MS0 gives Bi1 Na1 O6 Sr1 Zr1 (F-43m, #216) a volume of 14.2 Å3/atom. LDA gives Ag1 Cu1 Y1 Zn1 (F-43m, #216) a volume of 16.9 Å3/atom.